First-principles data

According to r2SCAN, Sr2LaPt4Sn3 (space group P-4m2) has a hyperbolic bandwidth of 0.00 eV and an average imaginary part of the interband relative permittivity (800–2500 nm) of 30.

At the r2SCAN+rVV10 level, C11H19NO (space group P21, no. 4) shows a distance to the convex hull of 124 meV per atom, an E_coh per atom of 4.44 eV atom⁻¹ and a density of 1.24 g/cm3.